Computed values

Task: estimate the GGA-PBEsol result for Cd substituting for In (site 5 of 5) in In7GaTe8 (space group C2) (1 in 14).
Answer: substitution energy 0.02 eV

Task: estimate the GGA-PBEsol result for the point defect I_Se in a sheet of PtSSe (1 out of 12).
Answer: substitution energy 1.07 eV

Q: What does optB88-vdW give for the point defect Ga_Si in Pd4Si (space group Fdd2, no. 43) (1 out of 6) (remark: doubtful: it includes the strain energy of another functional's geometry)?
A: The substitution energy is 0.52 eV.

Q: What does SevenNet-l3i5 (machine-learned potential) give for the point defect I_Se in Cd5Se2Te3 (space group Cm, no. 8) (1 out of 6)?
A: The substitution energy is 0.07 eV.